1. alpha-SnSe (Pnma), sheared by +2.25% between the [010] and [100] axes: optB88-vdW softest optical mode frequency at q = 0 (negative if unstable) 14.28 cm^-1
2. orthorhombic BaYAgSSe$_2$ (Cmcm): DFT-r2SCAN formation energy -1.87 eV/atom
3. coesite (SiO$_2$) (C2/c): DFT-HSE06 theoretical band gap 7.71 eV [measured: SiO2 (amorphous): band gap = 8.9 eV (approximate)]
4. tetragonal Y$_3$Au$_2$In intermetallic (P4/mmm), (100) plane strained biaxially by +2%, remaining dimensions unchanged: DFT-HSE06 N(E) within ~0.2 eV of E$_F$ 0.461 states/eV per atom, ΔE vs. the undeformed cell 10.86 meV per atom, avg. in-plane stress (+ = tension) 3.421 GPa
5. monoclinic NbMoSi$_4$ (niobium molybdenum silicide) (C2/m): DFT-r2SCAN N(E) within ~0.2 eV of E$_F$ 0.266 states/eV per atom
6. orthorhombic YAg$_2$GaSi (yttrium silver gallium silicide) (Cmcm): DFT-HSE06 mean atomic volume 19.1 Å3/atom
7. monoclinic SrPb$_3$O$_4$ (strontium lead oxide) (Pm): mBJ electron effective mass 0.41 mₑ
8. WMnFeAl (F-43m), -1% biaxial strain in the (001) plane: DFT-HSE06 mean atomic volume 12.0 Å3/atom
9. tetragonal ZrCuSi$_2$ (zirconium copper silicide) (P4/nmm): r²SCAN+rVV10 formation energy -0.56 eV/atom
10. CoAsO4 (C2/m), +2.4% biaxial strain in the (100) plane: MGGAC theoretical band gap 2.40 eV
11. tetragonal Cs$_2$SeI$_4$ (I4/mmm), (001) biaxial strain, ε = +1.2%: CHGNet 0.3.0+D3(BJ) (machine-learned potential) softest optical mode frequency at q = 0 (negative if unstable) -29.67 cm^-1
12. Ruddlesden-Popper Ba$_2$SnO$_4$, (001) plane strained biaxially by +1.6%, remaining dimensions unchanged: DFT-PBEsol low-frequency dielectric constant 23.6